{"compound": "InGa3Sb4", "space_group": "P-4m2", "method": "DFT (PBEsol)", "E_f [eV per atom]": -0.09}